First-principles data

Crystal & Space group & Theory & Remark & net magnetization [μ_B/atom] \\
\hline
orthorhombic NaCuAu & Imma, No. 74 & r²SCAN+rVV10 & - & 0.00 \\
hexagonal ScPd₅ & P6/mmm, No. 191 & DFT-r2SCAN & - & 0.00 \\
monoclinic MgAl₁₀O₁₆ & Cm, No. 8 & DFT-r2SCAN & - & 0.00 \\
monoclinic Ba₂CdBr₆ & P2₁/c, No. 14 & DFT-r2SCAN & - & 0.00 \\
trigonal HfTeSe & P3m1, No. 156 & r²SCAN+rVV10 & - & 0.00 \\
Sn3S & Pmm2 & r²SCAN+rVV10 & - & 0.00 \\
monoclinic Pb₁₆Zn₄Ti₃SnNb₈O₄₈ & Cm, No. 8 & DFT-r2SCAN & - & 0.00 \\
triclinic Ag₃Cu₃P₂S₈ & P1, No. 1 & DFT-r2SCAN & - & 0.00 \\
monoclinic Cu₈TiGe₇O₈N₈ & Cm, No. 8 & r²SCANh & - & 0.00 \\
orthorhombic Rh₃SbTe & Cmcm, No. 63 & r²SCAN+rVV10 & the magnetic order is undecided & 0.06 \\
cubic Ba₄As₃ & I4̄3d, No. 220 & DFT-r2SCAN & - & 0.05 \\
monoclinic Tc₃Al₂Si₄ & C2, No. 5 & DFT-r2SCAN & - & 0.00 \\
BaNd2CoO5 & Immm & r²SCAN+U & 4f moments left out & 0.00 \\
monoclinic SiTeS & P2₁/c, No. 14 & r²SCAN+D4 & - & 0.00 \\
D022 TiAl₃ & - & DFT-r2SCAN & - & 0.00 \\
orthorhombic MnRhSi & Pnma, No. 62 & DFT-r2SCAN & - & 1.28 \\
rhombohedral Ta₃Co₅ & R3̄m, No. 166 & DFT-r2SCAN & - & 0.99 \\
perovskite SrHfS₃ & Pnma, No. 62 & DFT-r2SCAN & - & 0.00 \\
Sc5Ge2Sb2 & Cmce & DFT-r2SCAN & the magnetic order is undecided & 0.07 \\
cubic MgRu₂Si & Fm3̄m, No. 225 & DFT-r2SCAN & - & 0.00 \\
tetragonal Al₃₂SnGe₁₅S₁₆ & P4̄, No. 81 & r²SCANh & - & 0.00 \\
monoclinic Fe₃CoNi₆ & P2₁/m, No. 11 & DFT-r2SCAN & - & 1.49 \\
tetragonal LaPdIn₅ & P4/mmm, No. 123 & r²SCAN+rVV10 & - & 0.00 \\
Ba3Si4P6 & P21/m & DFT-r2SCAN & - & 0.00 \\